First-principles data

SevenNet-0 (machine-learned potential) run on Sn4SSe2Te (Cmmm) (remark: without LO-TO splitting) finished: highest zone-center phonon = 154 cm-1
PET-MAD-S 1.6 (machine-learned potential) run on Cu3AsSe3S (R3m), at 1 GPa (remark: without LO-TO splitting) finished: highest zone-center phonon = 301 cm-1